DFT results

Ti6N in R-3 by r2SCAN → bulk modulus K 140 GPa